Computed values

1. (11-20) rhombohedral MgHgTe2 surface (space group R3m, rhombohedral), 9.2 Å film: HSE06@PBE theoretical smallest direct gap 1.970 eV
2. (0001) rhombohedral magnesium bismuthide surface (space group R-3c, rhombohedral), 8.6 Å film: DFT-HSE06 theoretical smallest direct gap 1.288 eV
3. (11-20) rhombohedral Cd4BeSSe4 surface (space group R3m, rhombohedral), 8.2 Å film: N12-SX theoretical smallest direct gap 2.532 eV
4. (010) monoclinic ThBa2Li2S5 surface (space group C2/m, monoclinic), 8.4 Å film: DFT-HSE06 theoretical smallest direct gap 3.158 eV
5. (010) monoclinic Ba2GeO2Te2 surface (space group P21/m, monoclinic), 6.4 Å film: HSE03 theoretical smallest direct gap 2.788 eV
6. (110) tetragonal Sn4GeTe5 surface (space group I4, tetragonal), 13.9 Å film: DFT (LDA) theoretical smallest direct gap 0.900 eV
7. (001) orthorhombic TlO4Br surface (space group Pnma, orthorhombic), 7.6 Å film: DFT (LDA) theoretical smallest direct gap 2.544 eV
8. (010) orthorhombic SnIn2TeO8 surface (space group Cmmm, orthorhombic), 10.5 Å film: DFT-HSE06 theoretical smallest direct gap 2.773 eV
9. orthorhombic Ga2In3P5 (space group Imm2, orthorhombic): DFT-HSE06 theoretical smallest direct gap 1.690 eV
10. (11-20) trigonal LuLiSTe surface (space group P3m1, trigonal), 8.2 Å film: DFT-HSE06 theoretical smallest direct gap 3.196 eV
11. monoclinic In3BiSe6 (space group P21/m, monoclinic): DFT (LDA) theoretical smallest direct gap 0.973 eV
12. rhombohedral hafnium disulfide (space group R-3m, rhombohedral), nanosheet, 1 layer: GW (G0W0 from HSE06) theoretical smallest direct gap 3.989 eV
13. hexagonal CaBaAs2 (space group P-6m2, hexagonal): HISS+SOC theoretical smallest direct gap 1.208 eV, directional harmonic mean hole mass ⟨1/mh*⟩⁻¹ 0.620 m₀
14. (010) orthorhombic Au2Ag2AsF surface (space group Fdd2, orthorhombic), 3.6 Å film: DFT-PBEsol theoretical smallest direct gap 1.347 eV
15. monoclinic WSTe (space group Pm, monoclinic): DFT-r2SCAN theoretical smallest direct gap 1.273 eV
16. (010) orthorhombic ZnMg2O3 surface (space group Cmmm, orthorhombic), 12.7 Å film: DFT-PBEsol theoretical smallest direct gap 2.902 eV
17. orthorhombic Bi2CdCa2 (space group Cmc21, orthorhombic): DFT-HSE06 theoretical smallest direct gap 0.398 eV
18. orthorhombic Ga5P2AsSb2 (space group Imm2, orthorhombic): HISS theoretical smallest direct gap 1.235 eV, directional harmonic mean hole mass ⟨1/mh*⟩⁻¹ 0.160 m₀
19. monoclinic SnZrS4 (space group P21/m, monoclinic), nanosheet, 2 layers: HSE06+D3 theoretical smallest direct gap 2.297 eV
20. Rb2MgHF3 (space group Immm), (100) surface, 6.1 Å film: DFT (LDA) theoretical smallest direct gap 3.636 eV
21. Al2BPAs2 (space group P3m1), (11-20) surface, 3.7 Å film: DFT-HSE06 theoretical smallest direct gap 1.534 eV
22. tetragonal Cd2GeSe4 (space group I-42m, tetragonal): HISS theoretical smallest direct gap 2.745 eV
23. In3Ga3S2Te4 (space group Cm): HSE06+D3 theoretical smallest direct gap 1.560 eV
24. (010) monoclinic Sr2ZnNBi surface (space group P21/m, monoclinic), 8.4 Å film: HISS theoretical smallest direct gap 1.348 eV
25. IrSbS (space group Pca21), (100) surface, 9.0 Å film: DFT-HSE06 theoretical smallest direct gap 0.818 eV
26. ScSe2, slab cut parallel to the (001) plane, about 10 Å thick: DFT-HSE06 theoretical smallest direct gap 2.043 eV
27. (110) orthorhombic Hg2SeTe surface (space group Pmn21, orthorhombic), 12.0 Å film: HSE12s theoretical smallest direct gap 1.779 eV
28. monoclinic Sn3Zr2Se10 (space group C2/m, monoclinic), nanosheet, 1 layer: HSE06+D3 theoretical smallest direct gap 1.715 eV
29. (110) tetragonal zirconium germanate surface (space group I41/amd, tetragonal), 7.1 Å film: AM05 theoretical smallest direct gap 3.501 eV
30. rhombohedral Zr2HfS6 (space group R-3, rhombohedral): vdW-DF3-opt2 theoretical smallest direct gap 1.426 eV
31. rhombohedral Mg2STe (space group R3m, rhombohedral): HISS+SOC theoretical smallest direct gap 2.390 eV
32. (010) monoclinic RbCsHOCl surface (space group Cm, monoclinic), 6.5 Å film: r2SCAN+D4 theoretical smallest direct gap 3.211 eV